DFT results

rev-vdW-DF2 predicts that HI on Si-terminated NbSi<sub>2</sub>(10-12) has a shortest interfacial I–Nb bond, adsorbate I to surface Nb of 3.04 Å and an intra-adsorbate I–H bond length of 1.67 Å.